DFT results

BaBiO₃(010) on a SrCN₂(112̄0) substrate was studied in r2SCAN+rVV10, where its work per unit area to separate the interface into two free surfaces equals 0.92 J m-2, its d_min (film–substrate) equals 2.52 Å and its interfacial dipole energy equals 0.05 eV.
Within r2SCAN+rVV10, the TeO₂(100)/W(110) interface (remark: the interface didn't stay intact; this method failed its lab check) is found to have a reversible work per unit area to separate the interface into two free surfaces of 3.66 J m-2, a Wad (capped at 2γ_metal) of 3.66 J m-2 and a contact angle of 94 degrees.